Computed values

| Crystal | Symmetry | Functional | Result |
|---|---|---|---|
| FeCo₃Al₄ | P4/mmm, tetragonal | DFT-r2SCAN | largest atomic magnetic moment 1.70 Bohr magnetons; saturation magnetisation μ_0M_s 0.10 T; abs((N_↑ − N_↓)/(N_↑ + N_↓)) at EF 41 % |
| MnCoRhSi | F-43m, cubic | DFT-r2SCAN | mass density 8.35 g/cm³; formation energy with respect to competing phases 21 meV/atom; cohesive energy 5.11 eV per atom; DOS at EF 0.23 per eV per atom |
| Pb3ZrO5 | P21/c | r2SCAN+rVV10 | calculated energy band gap 1.5 eV |
| Co₂O(PO₄) | P4₁22, tetragonal | DFT-r2SCAN | B0 175 GPa |